Formula & Space group & Functional & Result \\
\hline
Ir$_{4}$CaB$_{4}$ & P4$_{2}$/nmc & r²SCAN & Drude plasma energy ħΩ_p 3.88 eV; r.m.s. Fermi speed 4.44 ×10⁵ m/s; ρ$_{0λ}$ product 15.6 ×10⁻¹⁶ Ω m²; smallest intraband plasma frequency 3.07 eV; ω$_{p}$,max 4.22 eV; ρλ product along the best axis 13.7 ×10⁻¹⁶ Ω m² \\
Sr2Ir & C2/m & r²SCAN & mean atomic volume 32 Å³/atom \\
Ga$_{5}$Ta$_{6}$ & P6$_{3}$/mmc & r²SCAN & interband ε$_{2}$ averaged over 800–2500 nm 34 \\
MgCuAu14 & P4/mmm & r²SCAN & stiffness coefficient c$_{11}$ 192 GPa; stiffness coefficient c$_{12}$ 117 GPa; stiffness coefficient c$_{13}$ 136 GPa; stiffness coefficient c$_{33}$ 167 GPa; stiffness coefficient c$_{44}$ 24.6 GPa; stiffness coefficient c$_{66}$ 9.2 GPa \\
SnAl$_{5}$Ca$_{5}$ & P$\bar{6}$m2 & r²SCAN & ⟨q$_{Bader}$⟩(Ca) 1.29 e; ⟨q$_{Bader}$⟩(Al) -0.82 e; ⟨q$_{Bader}$⟩(Sn) -2.34 e \\
InCl$_{4}$ & C2/m & HSE & calculated bandgap energy 4.2 eV \\
Tl3Cr2ZrSe6 & C2/m & r2SCAN+rVV10 & ρλ product along the least favorable axis 96.6 ×10⁻¹⁶ Ω m²; transport spin polarization P$_{t}$ 99 % \\
CdPb$_{2}$O$_{2}$F$_{2}$ & C2/m & r2SCAN+rVV10 & effective mass of conduction electrons along a direction inclined 4° to the reciprocal lattice vector a* 0.38 mₑ; electron m* (∥ b) 0.53 mₑ; electron effective mass m$_{e}$* at 4° from c 0.66 mₑ \\